## Co5Ni2Si2Ge2 [P3m1], +1% uniaxial strain along [11-20]
DFT-PBEsol results
density of states N(E) averaged over approximately E$_F$ ± 0.4 eV: 0.931 states/eV per atom
DOS spin polarization near E$_F$: -3.71 %
highest spin magnetic moment among all atomic sites: 0.118 μB
strain energy: 0.632 meV atom⁻¹
axial stress under uniaxial loading (tensile positive): 1.834 GPa

## Hf$_{11}$Ru [Immm, orthorhombic], under biaxial strain of -3.6% in the (010) plane
DFT-r2SCAN results
density of states N(E) averaged over approximately E$_F$ ± 0.4 eV: 0.999 states/eV per atom
average in-plane stress (tensile positive): -3.800 GPa

## Mo$_3$Al$_2$C [P4$_1$32, cubic], under biaxial strain of +3% in the (110) plane
DFT-r2SCAN results
density of states N(E) averaged over approximately E$_F$ ± 0.4 eV: 0.608 states/eV per atom
strain energy: 24.64 meV atom⁻¹
average in-plane stress (tensile positive): 9.989 GPa

## Fe$_2$Rh$_5$Ni [I4/mmm, tetragonal]
BEEF-vdW results
density of states N(E) averaged over approximately E$_F$ ± 0.4 eV: 1.279 states/eV per atom
highest spin magnetic moment among all atomic sites: 2.956 μB